Computed values

When lithium on the cerium site (Li<sub>Ce</sub>) in ceria (CeO<sub>2</sub>) [Fm-3m] is calculated with r²SCAN with HSE06 band edges, the zero-phonon line (ZPL) for electron capture at q = 0 is 2.09 eV, the relaxation energy for electron capture in charge state 0 is 0.92 eV, the ⟨ħω⟩ (e⁻ capture, initial q = 0) is 63 meV, the lower bound to the Huang-Rhys S factor for electron capture at a centre in charge state 0 is 14.6, the classical barrier height E<sub>b</sub> for radiationless electron capture at defect charge 0 is 0.37 eV and the emission FWHM at 300 K for electron capture in charge state 0 is 0.62 eV.
When the homogeneous gas reaction in which SnH<sub>3</sub>Cl and SiH<sub>4</sub> swap ligands to yield SnH<sub>4</sub> and SiH<sub>3</sub>Cl is calculated with ωB97X-D3(BJ), the molar reaction entropy Δ<sub>r</sub>S at T = 298 K and p = 1 bar is -1.3 J/(mol K) and the ΔZPE of reaction is -0.8 kJ mol⁻¹.
When an O atom (neighbours Zn at 1.97 Å (which has 4 O), Zn at 2.04 Å (4 O), In at 2.09 Å (5 O), In at 2.33 Å (6 O); 2.45 Å from the defect) at an O vacancy (charge 0; the missing O was bonded to 1 Ga and 3 Zn; nearest metals Ga at 1.4 Å, Zn at 1.7 Å, Zn at 1.8 Å, Zn at 2.5 Å and Zn at 3.5 Å) in a-InGaZnO (In:Ga:Zn = 1:3:6) (1 eV broadening, energy scale calibrated to ZnO's measured peak) is calculated with r²SCAN with half a core hole (remark: not checked against measurements; a learned potential made the glass), the O K-edge absorption cross section at the 1st of 3 peaks is 1.19 Mb, the maximum cross-section σ<sub>max</sub> of O K-edge absorption peak 2 of 3 is 0.80 Mb and the O K-edge NEXAFS cross section at the 3rd of 3 maxima is 0.80 Mb.
We ran HSE06 on r²SCAN geometries on an O atom (bonded to 1 Ga and 2 Zn; 2.77 Å from the defect) at an O vacancy with one H 3.5 Å away (charge -1; as H on metal; the missing O was bonded to 2 Ga and 1 Zn; the metals nearest to the vacant site are Ga at 1.3 Å, Ga at 1.8 Å, Zn at 2.1 Å, Ga at 3.2 Å and Ga at 3.5 Å) in a-GaZnO (Ga:Zn = 2:1) (remark: such values missed their lab check; a learned potential made the glass; metals trap two of the electrons) and found that its ¹⁷O quadrupole coupling constant (C_Q) is 6.95 MHz.
We ran r²SCAN on HSE06 geometries on molybdenum on the aluminum site (Mo<sub>Al</sub>) in wurtzite aluminum nitride (charge -1, spin 2, about C1 symmetry, nucleus: Al with 4 N at 1.82 to 1.91 Å, 3.11 Å from the atom with the most spin) (remark: the isotropic part lacks core polarization) and found that its a<sub>iso</sub>(²⁷Al) is 6.70 MHz and its axial part b of the aluminum-27 hyperfine interaction (A∥ = A<sub>iso</sub> + 2b) is -0.59 MHz.
When the reaction Si-H + H2S → Si-SH + H2 of one molecule with one Si-H bond in hydrogenated amorphous silicon carbide (SiC:H) with 42% H (modelled as Si40C44H60) (at one 1.48 Å bond picked as typical, with the attacked Si bonded to 1 H, 1 C and 2 Si, and the leaving H to 1 Si) is calculated with r²SCAN+rVV10 (remark: this method missed its lab check on reaction energies; the glass is a bond-switching model), the Δ<sub>r</sub>G at 25 °C and gas partial pressures of 1 bar each, with the by-product released as a gas is 0.44 eV, the Δ<sub>r</sub>G at 400 °C and gas partial pressures of 1 bar each, with the by-product released as a gas is 0.57 eV and the Δ<sub>r</sub>G at 900 °C and gas partial pressures of 1 bar each, with the by-product released as a gas is 0.71 eV.
When the etch step (*Si)(*SiH)2Si• + CHF3(g) → (*Si)(*SiH)2SiF + CHF2(g) (the dangling bond taking F from CHF3) on (110) surface of silicon with every outermost atom terminated by a single hydrogen atom (1.25 nm² cell) is calculated with r²SCAN+rVV10, the ZPE correction to E<sub>a</sub> (adsorbed state → TS) is -0.09 eV, the zero-point correction to the barrier measured from the separated reactants is -0.08 eV, the ZPE correction to E<sub>ads</sub> (before reaction) is 0.01 eV and the ZPE contribution to the overall reaction energy (reactants and products both separated) is -0.09 eV.
We ran r²SCAN+rVV10 on the reaction Si-O + H2 → Si-H + H-O of one molecule with one Si-O bond in Al<sub>2</sub>SiO<sub>5</sub> in non-crystalline form (at one 1.64 Å bond picked as typical, with the attacked Si bonded to 4 O, and the leaving O to 1 Si and 2 Al at angles of 128° and 132° to the bond) (remark: a learned potential made the glass) and found that its zero-point contribution to the precursor-state energy (referenced to the gas-phase molecule and pristine glass) is 0.12 eV.
We ran PBE0-D3(BJ)//ωB97X-D3(BJ) on gaseous MnCp(CO)2(CNMe) (name: dicarbonyl(cyclopentadienyl)(methyl isocyanide)manganese) (remark: not checked against measurements; the double hybrid and the other functionals disagree) and found that its VIE is 6.84 eV and its AIE is 6.63 eV.
We ran HSE06-D3(BJ)//r²SCAN+rVV10 on the etch step (*NH)2(*O)Si(OH) + HF(g) → (*NH)2SiF(OH) + *OH (HF breaking the Si-O back bond) on amorphous Si<sub>2</sub>N<sub>2</sub>O with NH<sub>2</sub>, OH and NH surface densities of 1.7, 3.4 and 3.4 nm⁻², respectively (at the Si that starts bonded to O at 1.62, O at 1.66, N at 1.70 and N at 1.73 Å, whose 1.66 Å bond breaks, 1.18 nm² cell) (remark: not checked against measurements; one patch of a glass that a learned potential made; one site of one small amorphous model; the product has a lower form; the surface is metastable, as it has a lower form) and found that its ΔE<sub>r</sub> for the best of the sites examined (separated reactants to product) is -0.71 eV.
When an O atom (bonded to 1 In and 2 Ga; 3.11 Å from the defect) at an O vacancy (charge +2; the missing O was bonded to 2 In, 1 Ga and 1 Zn; nearest metals In at 2.3 Å, In at 2.6 Å, Zn at 2.7 Å, Ga at 2.7 Å and In at 3.4 Å) in a-InGaZnO (In:Ga:Zn = 2:3:1) is calculated with r²SCAN (remark: such values missed their lab check; a learned potential made the glass), the ¹⁷O quadrupole coupling constant (C_Q) is 4.84 MHz and the quadrupole asymmetry parameter η is 0.38.
We ran HSE on osmium on the gallium site (Os<sub>Ga</sub>) in hexagonal gallium nitride (charge +3, spin 1, about C3v symmetry, nucleus: Ga with 4 N at 1.92 to 2.08 Å, 3.29 Å from the atom with the most spin, mean of 3 alike) (remark: the isotropic part lacks core polarization) and found that its ⁶⁹Ga isotropic hyperfine coupling is 4.15 MHz and its b(⁶⁹Ga) (axial hf term, A∥ = a + 2b) is 3.74 MHz.
When a shorted capacitor of tetragonal (P4mm) BaTiO3 (001) between Al(001) electrodes (17 cation planes thick, ending in BaO, fcc Al strained to fit the film, started as one domain, polarity named as it started) is calculated with r²SCAN+rVV10 (remark: not checked against measurements; the film split into two opposed domains, so its polarization and field are only means; an electrode reconstructed; carriers spilled into the film in r2SCAN+rVV10, so barriers and fields reflect a pinned band edge, not the interface), the out-of-plane zero-field polarization of the structure at the film center is 8.9 μC/cm2.
When the reaction Si3H8(g) → Si3H7* + H* (dissociative adsorption) at the two atoms of one dimer (bare Ge and bare Ge) on otherwise H-passivated Ge(001)-2×1 surface (2.56 nm² cell) is calculated with HSE06-D3(BJ)//r²SCAN+rVV10 (remark: r2SCAN+rVV10 missed its lab check on barriers), the forward reaction barrier from the adsorbed state is 0.48 eV, the transition-state energy relative to the separated reactants is -0.37 eV, the E<sub>a</sub>,rev is 1.83 eV and the energetic span of the reaction path (largest rise from any state to a later one) is 0.48 eV.
When a perovskite SrZrO<sub>3</sub> supercell of 8 formula units with 1 Zr replaced by Ca and 1 O removed (lowest arrangement found, stress-free, space group P1, pseudocubic axes a ≤ b ≤ c) is calculated with DFT-LDA (remark: not checked against measurements; the cell is polar, so this may be a frozen ferroelectric's response; includes local shifts around the defects), the ionic polarisation using formal charges is 4.7 μC/cm2.
We ran ωB97X-D3(BJ) on the transition state of the gas-phase protolysis SiCl(CH3)2(N(CH3)2) + HCl → SiCl2(CH3)(N(CH3)2) + CH4 (singlet path) and found that its unsigned imaginary frequency ν<sub>i</sub> is 351 cm⁻¹, its r_Si–H (extra reactant–reactant bond) is 1.85 Å, its Mayer bond index of the additional Si–H bond joining the two reactants is 0.15 and its Hirshfeld group charge Q of the atoms originating from the first reactant is 0.31 e.
When the nitrogen-nitrogen pair (N<sub>O</sub>–N<sub>O</sub>) in anatase titanium dioxide (charge -1, spin 1/2, about C1 symmetry, nucleus: N with 3 Ti at 1.96 to 2.05 Å, part of the defect and with the most spin) is calculated with DD-PBE0 on HSE06 geometries (remark: this charge is never the stable one), the a<sub>iso</sub>(¹⁴N) is 16.9 MHz, the dipolar hyperfine coupling T of ¹⁴N (A∥ = A<sub>iso</sub> + 2T) is 32.6 MHz, the ¹⁴N NQCC is 5.51 MHz and the ∫(ρ↑ − ρ↓) dV over the atom's Voronoi cell is 0.743 electrons.
We ran r²SCAN+rVV10 on wurtzite AlN with Mg on 16.7% of the cation sites and Si on 16.7% of the cation sites ((0001) film at +2% biaxial strain, one quasi-random Al32Mg8Si8N48 cell, uniform polarization reversal through the layered hexagonal structure) (remark: this method missed its lab check; real films switch at far lower fields) and found that its forward intrinsic coercive field (maximum-slope estimate from the switching path) is 30.8 MV/cm and its backward-switching intrinsic E<sub>c</sub>, from the steepest gradient of the energy–polarization path is 30.8 MV/cm.
When the magnesium-zirconium pair (Mg<sub>Si</sub>–Zr<sub>Si</sub>) in alpha-quartz silica (charge -2, atom: O with 1 Zr at 1.84 Å and 1 Mg at 1.92 Å, 1.8 Å from the defect) is calculated with HSE06 ΔSCF on r²SCAN geometries (remark: such values missed their lab check), the O 1s core-level shift relative to the perfect crystal is -4.95 eV.
We ran rev-vdW-DF2//r²SCAN+rVV10 on the removal of one surface atom as SrF2(g) on SrO-terminated tetragonal SrTiO<sub>3</sub>(001), hydroxylated and reconstructed, with bridging OH (two Sr each) and lattice OH, plus 5.0 adsorbed HF per nm² (1.21 nm² cell) (remark: not checked against measurements; a rebuilt layer, which a real surface needn't reach; an upper bound) and found that its removal energy at the easiest site found, with any ligands taken from the surface is 4.15 eV.
When the vacancy-hydrogen pair (V<sub>Si</sub>–H<sub>i</sub>) in zinc-blende Si<sub>0.5</sub>Ge<sub>0.5</sub> (an ordered alloy, net spin 1 μB at charge 0 and 2 μB at charge -1) is calculated with HISS (remark: the spin is unsure; this method missed its lab check), the transition level ε(0/−) measured from the VBM is 0.60 eV and the transition level ε(0/−) measured down from the CBM is 0.76 eV.
We ran r²SCAN+rVV10 on layered hexagonal (held flat) AlN with Be on 4.17% of the cation sites and Sn on 4.17% of the cation sites (stress-free, one quasi-random Al44Be2Sn2N48 cell) and found that its effective coordination of N atoms is 4.5 and its mean bond length around N is 1.944 Å.
When iodine transfer to the surface (TaI<sub>2</sub>* → TaI* + I*) on Al-terminated Al<sub>3</sub>Ta(110) with an initial Al adatom density of 17.2 nm⁻² (1.4 nm² cell) is calculated with rev-vdW-DF2 (remark: this method missed its lab check on clean surfaces' barriers; the surface itself rearranges; an adsorbed state may be short-lived; the products may have a lower form, or attract; the top lies below the separated reactants or products), the reverse activation energy relative to the separately adsorbed products is -0.10 eV.
When an In atom (bonded to 6 O at 2.14 to 2.46 Å) in amorphous In-Zn oxide (In:Zn = 5:1) (defect-free, quenched sample 4) is calculated with r²SCAN (remark: such values missed their lab check, which had only other elements; a learned potential made the glass), the ¹¹⁵In quadrupolar coupling constant C_Q is -62 MHz and the quadrupole asymmetry parameter η is 0.64.
We ran RPBE//rev-vdW-DF2 on the reaction Ti(CH3)2Cp2* → Ti(cyclo[CCHCHCHCH])(CH3)2(Cp)* + H* on Si-terminated C54-TiSi2(111) precovered with 8.8 Cl per nm² (1.82 nm² cell) (remark: the barrier may be far too high, as the path may not begin at the reactant's lowest pose; the surface itself rearranges; counts from the reactant's rearranged layer; the top may be too high, as its layer is in a higher form than the reactant's; may include a further rebuilding of the surface; it binds differently on the clean surface) and found that its E<sub>TS</sub>(covered) − E<sub>TS</sub>(clean), both relative to the gas phase is 2.02 eV.
We ran PBEsol on r²SCAN+rVV10 geometries on a wurtzite AlN(0001) capacitor with Ru(0001) electrodes under short-circuit boundary conditions (8 cation planes thick, hcp Ru strained to fit the film, abrupt single-domain model, with 1/3 H added for each outermost cation at its top interface, polarized away from the top interface) (remark: not checked against measurements; sensitive to the k-mesh) and found that its out-of-plane electric field E<sub>z</sub> inside the film (negative if antiparallel to P) is 0.9 MV/cm.
We ran binary-encounter-Bethe (BEB) theory on G0W0 levels//ωB97X-D3(BJ) on gaseous InMe2(OPh) (name: dimethyl(phenoxo)indium) (remark: not checked against measurements) and found that its total electron impact ionisation cross-section at 50 eV is 25.7 Å², its total electron impact ionisation cross-section at 70 eV is 27.2 Å², its total electron impact ionisation cross-section at 100 eV is 26.5 Å², its total electron impact ionisation cross-section at 200 eV is 21.2 Å², its total electron impact ionisation cross-section at 500 eV is 12.6 Å² and its total electron impact ionisation cross-section at 1000 eV is 7.70 Å².
When a C dangling bond (backed by three Si) with added OH near the interface of Al2O3 on 4H-SiC(0001) (1.0 Å into the 4H-SiC from interface 2, the C face, (000-1), of 4H-SiC against Al2O3) is calculated with HSE (remark: one site in one model; the site was built around H, so may be tight; a lower structure may be missing; includes a wider rearrangement of the stack; involves a charge that breaks a bond of the interface's own; its depth differs with its charge; not checked against measurements), the passivation reaction energy (negative if exothermic) exchanging atoms with O2 molecules and H2 molecules (Fermi level at mid-gap of 4H-SiC) is -4.02 eV and the reaction energy of passivation by H<sub>2</sub>O with 1/2 H<sub>2</sub> released (negative if exothermic), E<sub>F</sub> at mid-gap of 4H-SiC is -1.40 eV.
We ran DD-r²SCAN on the silver-vacancy pair (Ag<sub>Zn</sub>–V<sub>O</sub>) in wurtzite zinc oxide (in its lowest form at each charge) (remark: not checked against measurements) and found that its relaxation volume at charge -1, Fermi level at the top of the valence band is -3.7 Å3, its Ω<sub>rel</sub> for q = -1 with E<sub>F</sub> at the conduction-band minimum is -6.2 Å3, its dΔE_f/dε for (001) in-plane biaxial strain (positive in tension), q = -1, ε<sub>F</sub> = 0 at the VBM is 59 meV/%, its lowest slope of formation energy vs. tensile strain among defect orientations, uniaxial stress along [100], charge -1, Fermi level at the valence band maximum is 16 meV/% and its max. dE_f/dε over orientations (uniaxial stress ∥ [100], tensile ε > 0, q = -1, E<sub>F</sub> = E<sub>VBM</sub>) is 17 meV/%.
When perovskite SrZrO3 with 6 Sn for Zr in 8 formula units (one quasi-random cell, stress-free, space group P21/m) is calculated with HSE06 on r²SCAN+rVV10 geometries (remark: not checked against measurements), the calculated VBM–CBM gap is 4.33 eV.
We ran G0W0@ωB97X-D3(BJ)//ωB97X-D3(BJ) on gaseous Sc(SiH3)Cl2 (name: dichloro(silyl)scandium) (remark: not checked against measurements) and found that its binding energy of the occupied level numbered 1 from the HOMO, degenerate sets counted once is 9.3 eV, its binding energy of the occupied level numbered 2 from the HOMO, degenerate sets counted once is 12.0 eV, its binding energy of the occupied level numbered 3 from the HOMO, degenerate sets counted once is 12.3 eV, its binding energy of the occupied level numbered 4 from the HOMO, degenerate sets counted once is 12.3 eV, its binding energy of the occupied level numbered 5 from the HOMO, degenerate sets counted once is 12.3 eV and its binding energy of the occupied level numbered 6 from the HOMO, degenerate sets counted once is 12.7 eV.
When the rupture of the boron–oxygen bond of B(OH)<sub>2</sub>–OSi(OH)<sub>3</sub>, a molecular model of borosilicate glass, through H<sub>3</sub>O⁺-mediated acid hydrolysis in water (2 further explicit waters, etchant at 1 mol/L, associative path) is calculated with ωB97M-V/C-PCM//B3LYP-D4 (remark: this method missed its lab check; in ωB97M-V/SMD it lies below a neighboring minimum, so is no barrier from that side; a structure keeps a stray imaginary mode; probably too high, as the hydronium must stay beside the bond), the ΔG of TS2 vs. separated reactants (H transfer, 25 °C) is 63.3 kJ mol⁻¹.